Simulation summary

- (3 NH₂ + 1 NH₃) per 4 top Al atoms on AlN(0001), (1-ethyl-1,4-cyclohexadiene)(ethylbenzene)ruthenium adsorbed, 1.00 nm² cell: r2SCAN+rVV10 (remark: crowded by its periodic images; the polar slab has an unscreened field) shortest distance from the molecule's H to the surface's N 2.42 Å, elongation of the molecule's most stretched Ru-C bond on adsorption 3 %, net Bader charge of the adsorbed molecule -0.02 e
- zinc-blende GaAs in F-43m, Au on Ga's site, charge -2: HSE (remark: from a small supercell, whose images affect the defect strongly) on-site force constant of Au (in any direction) 6.3 eV/Å²
- 5-layer stack of MoS2 in AbA BaB CbC BaB AbA stacking, sites lettered from the bottom, anions in capitals: rev-vdW-DF2 with spin-orbit coupling (remark: not checked against measurements) valence band maximum relative to the vacuum above (at Γ) -5.551 eV, share of the valence band maximum on layer 1 from the bottom 6 %, share of the valence band maximum on layer 2 from the bottom 27 %, share of the valence band maximum on layer 3 from the bottom 35 %, share of the valence band maximum on layer 4 from the bottom 27 %, share of the valence band maximum on layer 5 from the bottom 6 %
- gaseous Cu(hfac)(PF3), hfac: hexafluoroacetylacetonato: PBE0-D3(BJ) dipole moment 2.37 D, HOMO energy -7.74 eV, calculated HOMO-LUMO gap 5.13 eV, zero-point energy 204.6 kJ/mol, standard entropy at 298 K 592 J/(mol K), harmonic wavenumber of the strongest infrared band 918 cm-1
- Sr₃Ti₂O₇:Hf (Ruddlesden-Popper structure, 2 Hf in place of Ti per 2 f.u.), lowest arrangement found, stress-free, space group Cc, the ideal Ruddlesden-Popper cell's axes a ≤ b: LDA (remark: not checked against measurements) lattice constant a 3.929 Å, lattice constant b 3.929 Å, lattice constant c 20.501 Å, volume per formula unit 158.21 Å³, mean bond angle at the anions that join octahedra 163.9 degrees, largest deviation of a cell angle from 90° 0.2 degrees
- hydrolysis of the Ge–O bond of Ge(OH)₃-OSiH₃ (a cluster model of SiGe oxide) in aqueous solution, 3 further explicit waters, in pure water, associative path: ωB97M-V/C-PCM//B3LYP-D4 (remark: this method missed its lab check) Gibbs energy barrier at 25 °C (largest rise from the reactants or any minimum reached first) 55.4 kJ/mol, log10 of the Eyring rate per bond in s⁻¹ (25 °C, in pure water) 3.1
- an O vacancy near the interface of Al2O3 on 4H-SiC(0001), 3.4 Å into the amorphous Al2O3 from interface 1, the Si face, (0001), of 4H-SiC against Al2O3, at a site bonded to 3 Al: HSE (remark: one site in one model; this method missed its lab check) isotropic Al-27 hyperfine coupling of the atom with the most spin (charge state +1) 658.6 MHz
- reaction Ti(C6H6)* → Ti(cyclo[CCHCHCHCHCH])* + H* on Al-terminated γ-TiAl(110): rev-vdW-DF2 (remark: this method puts whole depositions too far uphill) reaction energy (each species adsorbed separately) 0.39 eV
- gas-phase reaction Zr(NHMe)(OMe)3 → ZrH(OMe)3 + HN=CH2: ωB97M(2)//PBE0-D3(BJ) (remark: not checked against measurements) reaction enthalpy at 298 K 195.7 kJ/mol
- (Ca, Nb) co-doped monoclinic ZrO₂ (P21/c) with 3.12% Ca and 6.25% Nb on the cation sites, stress-free, one quasi-random Zr29Nb2CaO64 cell: r2SCAN+rVV10 (remark: not checked against measurements) mean optical permittivity 4.96
- amorphous InGaZnO_x (In/Ga/Zn molar ratio 1/3/2), O atom (bonded to 2 In and 1 Ga at 1.84 to 2.16 Å), defect-free, quenched sample 3: HSE06 on r2SCAN geometries (remark: such values missed their lab check; a learned potential made the glass) quadrupole coupling C_Q of ¹⁷O 5.61 MHz
- amorphous Al₂O₃ surface bearing 7.2 OH groups per nm², reaction C3H9Si* + H2O → C3H10OSi + H* at a full inhibitor layer of (dimethylamino)trimethylsilane (bound by SiMe3(NMe2) + H* → SiC3H9* + C2H7N; 2.7 per nm²), 1.11 nm² cell: rev-vdW-DF2//r2SCAN+rVV10 (remark: r2SCAN+rVV10 missed its lab check on layers' densities and losses; one patch of a glass that a learned potential made; the slab has a lower form) reaction energy (from the separated reactants to the adsorbed products) 0.18 eV, reaction energy (from the separated reactants to the separated products) 0.40 eV, desorption energy of the gaseous product 0.22 eV
- F_O in amorphous In-Ga-Zn-O (In:Ga:Zn = 1:4:1), at an O site originally bonded to Ga at 1.85 Å, Ga at 1.90 Å, Ga at 2.13 Å, Zn at 2.20 Å: DD-PBE0 (remark: a learned potential made the glass; not checked against measurements; one site in one model) transition level below conduction band (+1/-1) -0.19 eV
- cyclic CCCCHCH(O)CH adsorbed on the Mo(110) surface: optB88-vdW//rev-vdW-DF2 (remark: the same calculation in rev-vdW-DF2 missed its lab check; some starts fell apart, so it may be short-lived) formation energy (against H2O(g), CH4(g) and H2(g)) 5.88 eV
- amorphous In2O3, O atom (bonded to 3 In; 2.89 Å from the defect) at interstitial H (charge -1; as H on metal; nearest metals In at 1.8 Å, In at 1.9 Å, In at 2.8 Å, In at 2.9 Å and In at 3.5 Å): HSE06 on r2SCAN geometries (remark: such values missed their lab check; a learned potential made the glass; usually not the lowest form at this charge; the sign means little, as η is near 1) quadrupole coupling C_Q of ¹⁷O 4.43 MHz
- fcc aluminum bicrystal with a Σ3 [11̄0] asymmetric tilt boundary joining (111̄) and (1̄1̄5) planes: RPBE (remark: the same calculation in r2SCAN missed its lab check) grain boundary energy 0.377 J/m²
- bare InN(101̄0) surface, reaction Mg(C5H5)2(g) → MgC5H5* + C5H5* (dissociative adsorption; MgC5H5 goes to the N atom and C5H5 to the In atom) at two bonded surface atoms (bare In and bare N), 1.61 nm² cell: transition-state theory on r2SCAN+rVV10 (remark: this method missed its lab check on barriers; a higher saddle may lie on the way; the saddle covers only a later part of the step; the saddle may be that of another motion) log10 of the rate constant of crossing the barrier in s⁻¹ (from an intermediate, 400 °C) 6.3, log10 of the rate constant of crossing the barrier in s⁻¹ (from an intermediate, 550 °C) 7.5, log10 of the rate constant of crossing the barrier in s⁻¹ (from an intermediate, 700 °C) 8.3
- gas-phase dissociation ZnCpEt⁻ (rearranged) → ZnCp + C2H5⁻: ωB97M-V//ωB97X-D3(BJ) (remark: not checked against measurements; the ion is at best metastable) dissociation energy at 0 K 2.86 eV
- NH₂NH adsorbed on the (111) face of rhodium with an existing adlayer of 1.3 acac/nm², 1.57 nm² cell, acac: acetylacetonate: rev-vdW-DF2 (remark: this method missed its lab check on clean surfaces) formation energy (against NH3(g) and H2(g)) 0.40 eV
- NiSi2 in Fm-3m, Al on Si's site: GGA-PBEsol (remark: not checked against measurements) relaxation volume 0.4 Å³, slope of the formation energy with tensile biaxial strain in the (001) plane -2 meV/%, slope of the formation energy with tensile strain under uniaxial stress along [100] -1 meV/%
- low-density amorphous InGaZnO₄ (4.75 g/cm³), random atom, defect-free: r2SCAN ΔSCF (remark: not checked against measurements; a learned potential made the glass) core-level In 3d binding-energy shift (relative to its element's mean in the defect-free film, highest of 16 sites) 0.40 eV, scatter (1σ) of the core-level In 3d binding-energy shift (over 16 sites) 0.26 eV, core-level O 1s binding-energy shift (relative to its element's mean in the defect-free film, mean over 64 sites) -0.04 eV, core-level O 1s binding-energy shift (relative to its element's mean in the defect-free film, lowest of 64 sites) -0.90 eV, core-level O 1s binding-energy shift (relative to its element's mean in the defect-free film, highest of 64 sites) 0.83 eV, scatter (1σ) of the core-level O 1s binding-energy shift (over 64 sites) 0.37 eV
- amorphous SiO₂ surface bearing 4.1 OH groups per nm², butyl(dimethylamino)dimethylsilane adsorbed, 1.45 nm² cell: transition-state theory on HSE06-D3(BJ)//r2SCAN+rVV10 (remark: not checked against measurements; one patch of a glass that a learned potential made; the slab has a lower form) Arrhenius activation energy of molecular desorption (250 °C) 1.22 eV, log10 of the rate constant of molecular desorption in s⁻¹ (150 °C) 5.1, log10 of the rate constant of molecular desorption in s⁻¹ (250 °C) 7.9, log10 of the rate constant of molecular desorption in s⁻¹ (350 °C) 9.8, log10 of the rate constant of molecular desorption in s⁻¹ (450 °C) 11.1
- Pd_i in amorphous TiN, relaxed from the largest voids, mean over sites: RPBE on r2SCAN geometries (remark: not checked against measurements; a learned potential made the glass; the glass settled further at some sites) solution energy (against bulk Pd) 0.21 eV
- TiN(111) with a full monolayer of O at the next-layer N lattice sites and 1/3 ML H bonded to O, dichlorobis(cyclopentadienyl)hafnium adsorbed, 0.93 nm² cell: transition-state theory on rev-vdW-DF2//r2SCAN+rVV10 (remark: not checked against measurements) Arrhenius activation energy of molecular desorption (250 °C) 0.83 eV, log10 of the rate constant of molecular desorption in s⁻¹ (150 °C) 8.0, log10 of the rate constant of molecular desorption in s⁻¹ (250 °C) 9.9, log10 of the rate constant of molecular desorption in s⁻¹ (350 °C) 11.2, log10 of the rate constant of molecular desorption in s⁻¹ (450 °C) 12.1